Computed values

GeSi2N4 (space group Pm), +1.6% biaxial strain in the (001) plane, other dimensions held by PET-MAD-S 1.6 (machine-learned potential) => energy relative to the unstrained cell 9.215 meV/atom, mean in-plane stress, positive in tension 8.085 GPa
GeSi2O6 (space group C2), +1% biaxial strain in the (001) plane by CHGNet 0.3.0+D3(BJ) (machine-learned potential) => energy relative to the unstrained cell 0.514 meV/atom, mean in-plane stress, positive in tension 0.593 GPa
Ag6GeCrS8 (space group Pm), +2% biaxial strain in the (010) plane by PBEsol => energy relative to the unstrained cell 4.061 meV/atom, mean in-plane stress, positive in tension 1.559 GPa
rhombohedral BaTiO3 (space group R3m), -2% biaxial strain in the (0001) plane by rigid-ion Morse (force field) (remark: doubtful) => energy relative to the unstrained cell 12.83 meV/atom, mean in-plane stress, positive in tension -8.306 GPa
Hf3ZrO8 (space group I-42m), +2% uniaxial strain along [001] by PBEsol => energy relative to the unstrained cell 3.684 meV/atom, uniaxial stress, positive in tension 5.680 GPa
CoNi3Ge2Si2 (space group Pm), +1.5% biaxial strain in the (001) plane, other dimensions held by SevenNet-l3i5 (machine-learned potential) => energy relative to the unstrained cell 6.141 meV/atom, mean in-plane stress, positive in tension 4.935 GPa
HgZnSeTe (space group R3m), +1% uniaxial strain along [11-20] by PET-OMAD-S+D3(BJ) (machine-learned potential) => energy relative to the unstrained cell 0.381 meV/atom, uniaxial stress, positive in tension 0.460 GPa
CoNi4Si10 (space group I4/mmm), +2% biaxial strain in the (001) plane by GFN1-xTB (tight binding) => energy relative to the unstrained cell 1.702 meV/atom, mean in-plane stress, positive in tension 0.813 GPa
Ag2GaAlO4 (space group P-6m2), +1.6% biaxial strain in the (10-10) plane by PET-OMat-S (machine-learned potential) => energy relative to the unstrained cell 6.238 meV/atom, mean in-plane stress, positive in tension 5.077 GPa
CdHgTe2 (space group P3m1), +0.5% uniaxial strain along [11-20] by PBE => energy relative to the unstrained cell 0.085 meV/atom, uniaxial stress, positive in tension 0.155 GPa
AlPS2Te2 (space group C2), -1.5% biaxial strain in the (001) plane by PBE+D3(BJ) => energy relative to the unstrained cell 0.881 meV/atom, mean in-plane stress, positive in tension -0.313 GPa
CdZn4S4Se (space group R3m), -3.6% uniaxial strain along [11-20] by Stillinger-Weber (force field) => energy relative to the unstrained cell 7.359 meV/atom, uniaxial stress, positive in tension -3.019 GPa